| compound | space group | system | functional | remark | result |
|---|---|---|---|---|---|
| ReSSe | P-3m1 | - | PW91 | - | near-Fermi-level density of states (DOS, window half-width ≈ 0.2 eV) 0.655 states/eV per atom |
| CdHg2Te3 | P3m1 | - | Stillinger-Weber (force field) | - | compression modulus 42 GPa |
| CCaNSb | R3m | external pressure of 1 GPa | MACE-MPA-0 (machine-learned potential) | without LO-TO splitting | highest optical phonon frequency at Γ 1775 1/cm |
| BaIn₂ | P4/nmm | -3% uniaxial deformation along [110] | GGA-PBEsol | - | lattice constant a 4.859 angstrom; unit-cell parameter c 8.289 angstrom; mass density 6.229 g/cc; mean distance to the closest neighbouring atom 3.199 angstrom; shortest bond length from In to its first coordination sphere 3.052 angstrom; distance from In to its farthest first-shell neighbor 3.052 angstrom |
| Hg₄S₃Te | I-42m | I-42m configuration | GGA-PBEsol | - | formation enthalpy -0.1 eV atom⁻¹ |
| CdHgTe₂ | R3m | - | PET-OMat-S+D3(BJ) (machine-learned potential) | - | compression modulus 39 GPa |
| Hf₂N₃Ti | C2/m | +3.6% uniaxial deformation along [001] | GGA-PBE | - | near-Fermi-level density of states (DOS, window half-width ≈ 0.4 eV) 0.371 states/eV per atom; elastic strain energy 14.95 meV/atom; stress along the uniaxial loading direction (positive for tension) 12.05 GPa |
| cubic rubidium hexabromotellurate | - | - | GGA-PBEsol | - | cell volume per atom 34 Å³ per atom |